DFT results

ZrIr2Zn in Fm-3m by LDA => density of states within about 0.4 eV of the Fermi level 0.232 states/eV per atom
beta-MoB2 in R-3m, Al substituting for Mo, 1 in 8 by HSE (remark: doubtful: it includes the strain energy of another functional's geometry) => substitution energy 1.62 eV
monoclinic MnFePt2Ni8 in C2/m by r²SCAN => net magnetic moment 1.14 μB/atom
tetragonal Pd15CuIn4 in P4/mmm by r²SCAN => lattice constant a 3.989 Å, lattice constant c 19.63 Å
MgLaAu2Zn2 in P-3m1 by vdW-DF3-opt1 => calculated band gap 0.00 eV
tetragonal FePtCu2 in I-4m2, Va_Fe^{×} defect, 32 atoms per supercell by r²SCAN => mean outward shift of the defect site's first shell of neighbours -0.028 Å, largest shift of a host atom 0.057 Å
InCdTiCl6 in P312 by HSE (remark: doubtful) => calculated widest gap near the Fermi level 2.550 eV
triclinic Mg9LaRh3 in P-1, Rh_Mg^{×} defect (next to 8 Mg and 2 Rh), 26 atoms per supercell by HSEsol => density of states within about 0.4 eV of the Fermi level 0.477 states/eV per atom
AgInS2O8 in C2/m by PBEsol+D3 => mean electron effective mass 0.49 m_e
tetragonal CaSc2Pt3 in P4/mmm, Co_Pt defect (14-fold site), 1 of 12 replaced by BEEF-vdW => density of states within about 0.4 eV of the Fermi level 0.553 states/eV per atom
hexagonal SnAs in P63/mmc, (10-10) facet, 13.7 Å thick film by HISS => calculated band gap 0.00 eV
tetragonal PdSn4 in P4/nbm, (100) facet, 12.9 Å thick film by rev-vdW-DF2 => calculated band gap 0.00 eV
cubic DyAg2In in Fm-3m by PET-OMat-S (machine-learned potential) => formation energy -0.37 eV/atom
tetragonal Bi2O2Te in I4/mmm, H_O defect, H doping level: 10% by mBEEF => density of states within about 0.4 eV of the Fermi level 0.188 states/eV per atom
hexagonal BaGa3 in P63/mmc by r²SCAN => volume 26.1 Å³/atom
orthorhombic Mg2MnO3 in Immm, Au_Mn defect, 1 of 6 replaced by PBEsol+DMFT => largest lasting moment of a d shell in the paramagnet 4.836 μB, largest instantaneous moment of a d shell 4.851 μB